First-principles data

| formula | system | theory | remark | E_removal (neutral F to infinite separation, unrelaxed) [eV] |
|---|---|---|---|---|
| H-passivated Si(100)-2×1 (one H on every dimer atom) after an uptake of 1.7 HF/nm² | recoil ejection of F from the surface, outward normal impulse on the fluorine atom, bound to 1 surface silicon atom and recessed 0.13 Å from the highest atom, 1.18 nm² simulation cell at 0 K | PBEsol on r2SCAN geometries | the same calculation in r2SCAN missed its lab check on differences between elements' cohesive energies | 6.61 |